Calculated properties

We ran ωB97X-D3(BJ) on the W(CH3)6 + Zn(C2H5)2 → W(C2H5)(CH3)5 + Zn(C2H5)(CH3) ligand-exchange transition state in the gas phase (2-step reaction in the singlet state, step 2) and found that its tungsten–carbon distance for the bond that the reaction cleaves is 3.22 Å, its MBO(W–C) for the bond broken during the reaction is 0.16, its zinc–carbon distance for the bond that the reaction cleaves is 2.66 Å, its MBO(Zn–C) for the bond broken during the reaction is 0.10, its r(W–C) for the bond made in the reaction is 2.23 Å and its Mayer bond order of the new W–C bond made by the reaction is 1.01.
When the W(CH3)6 + HCOOH → W(HCOO)(CH3)5 + CH4 TS (protolysis, gas phase) (singlet PES) is calculated with ωB97X-D3(BJ), the interatomic distance R(W-C) of the cleaving bond is 2.44 Å, the MBO of the breaking W–C bond is 0.67, the interatomic distance R(H-O) of the cleaving bond is 1.20 Å, the MBO of the breaking H–O bond is 0.50, the incipient W–O bond distance is 2.24 Å and the MBO(W···O) for the bond being formed is 0.47.